- Ga4Al2N3As3 (P3m1), -1% (0001) biaxial strain: r2SCAN strain perpendicular to the (0001) plane 0.667 %